{"formula": "[In(C6H5N3)2(H2O)4]3+ (solvent: water)", "case": "octahedral, singlet, ligand bound by 2 ring N, protonated at ring N ×2; ligand, in any protonation state: benzotriazole", "xc": "B3LYP-D4/C-PCM with no outer waters", "O-H bond length of the most positive H [Å]": 0.974, "zero-point energy [kJ/mol]": 836.4, "coordination number of In": 6}